Simulation summary

With DD-PBE0 on HSE06 geometries, we obtain for a pair made of germanium substituting for zirconium and nitrogen substituting for oxygen in baddeleyite (zirconia) (charge 0, spin 1/2, on the O site with 3 Zr at a mean 2.09 Å, about C1 symmetry, nucleus: Zr with 6 O at 2.05 to 2.31 Å and 1 N at 2.25 Å, 2.25 Å from the atom with the most spin) (remark: this charge is never the stable one; the isotropic part is numerically unsure by about 3 MHz; the isotropic part lacks core polarization) an isotropic ⁹¹Zr hyperfine coupling a of 13.3 MHz.